| compound | space group | case | functional | remark | result |
|---|---|---|---|---|---|
| β-silicon nitride | #176 | P_Si-Mg_Si pair, most favourable atomic arrangement for each defect charge | hybrid DFT (HSE06) | the supercell may bias an open shell's anisotropy; not checked against measurements | minimum eigenvalue of the elastic dipole tensor P(q = +1), electron chemical potential at the VBM (positive for a defect that expands the host) 8.9 eV; P2 (principal elastic dipole components ordered P1 ≤ P2 ≤ P3, positive = expansive), q = +1, EF = E_VBM 10.5 eV; maximum eigenvalue of the elastic dipole tensor Pij for q = +1 and EF = E_VBM (positive = expansive) 12.6 eV |
| gaseous Mo(CO)4(NMe3) | - | name: tetracarbonyl(trimethylamine)molybdenum | G0W0@ωB97X-D3(BJ)//ωB97X-D3(BJ) | not checked against measurements | binding energy of occupied level 7 counted down from the HOMO, degenerate levels counted once 14.2 eV; binding energy of occupied level 8 counted down from the HOMO, degenerate levels counted once 14.5 eV; binding energy of occupied level 9 counted down from the HOMO, degenerate levels counted once 14.5 eV; binding energy of occupied level 10 counted down from the HOMO, degenerate levels counted once 15.1 eV; binding energy of occupied level 11 counted down from the HOMO, degenerate levels counted once 15.2 eV; binding energy of occupied level 12 counted down from the HOMO, degenerate levels counted once 15.3 eV |
| Hf diffusion in bulk hcp Ru | - | - | DFT (r2SCAN) | this method missed its lab check | activation enthalpy of diffusion, including any defect formation enthalpy 4.86 eV |
| gaseous HfCpMe | - | name: (cyclopentadienyl)(methyl)hafnium | binary-encounter-Bethe (BEB) theory on G0W0 levels//ωB97X-D3(BJ) | not checked against measurements; spin-contaminated | Maxwellian electron-impact ionization rate coefficient at Te = 2 eV 2.7e-15 m³/s; Maxwellian electron-impact ionization rate coefficient at Te = 3 eV 1.2e-14 m³/s; Maxwellian electron-impact ionization rate coefficient at Te = 5 eV 5.1e-14 m³/s; Maxwellian electron-impact ionization rate coefficient at Te = 10 eV 2e-13 m³/s |